Computed values

HfNbSi$_2$ [Pmmm, No. 47] / r2SCAN+rVV10 / electronic DOS in a window of about ±0.2 eV centered on the Fermi energy: 0.497 states/eV per atom / average Fermi velocity: 5.754 10⁵ m/s
Ru$_2$CuNi [Pmmm, No. 47], (001) in-plane biaxial strain of +3%, no out-of-plane cell relaxation / DFT (PBEsol) / electronic DOS in a window of about ±0.2 eV centered on the Fermi energy: 1.254 states/eV per atom / average Fermi velocity: 3.150 10⁵ m/s / strain energy: 33.08 meV atom⁻¹ / mean in-plane normal stress in the tension-positive convention: 13.73 GPa
NbVN$_2$ [P3m1, No. 156], (0001)-plane biaxial strain: -1% / WC / electronic DOS in a window of about ±0.2 eV centered on the Fermi energy: 0.366 states/eV per atom
Co$_3$Pd [C2/m, No. 12], (001)-plane biaxial strain: -1.5% / DFT (PBEsol) / electronic DOS in a window of about ±0.2 eV centered on the Fermi energy: 1.009 states/eV per atom / electron spin polarization in an energy window around E$_F$: -72.24 % / maximum spin magnetic moment on a single atom: 1.719 μB
TiS$_2$ (titanium disulphide) [P$\bar{3}$m1, No. 164], +2.25% strain along [11$\bar{2}$0], no Poisson relaxation / DFT-LDA (remark: doubtful) / electronic DOS in a window of about ±0.2 eV centered on the Fermi energy: 0.190 states/eV per atom
TaMoS$_2$Se$_2$, 2D sheet / revPBE / electronic DOS in a window of about ±0.2 eV centered on the Fermi energy: 0.486 states/eV per atom
CoNiB [Ima2, No. 46], (001)-plane biaxial strain: -0.5% / DFT (PBE) / electronic DOS in a window of about ±0.2 eV centered on the Fermi energy: 1.059 states/eV per atom / electron spin polarization in an energy window around E$_F$: -39.02 % / maximum spin magnetic moment on a single atom: 0.481 μB / strain energy: 0.527 meV atom⁻¹ / mean in-plane normal stress in the tension-positive convention: -1.986 GPa
SnCdTe$_2$ [P$\bar{6}$m2, No. 187], at 4 GPa / revPBE / electronic DOS in a window of about ±0.2 eV centered on the Fermi energy: 0.448 states/eV per atom